DFT results

MgPtO3 (R3c, #161), (0001) surface by r²SCAN (remark: may be polar) → surface energy per unit area 2.07 J/m^2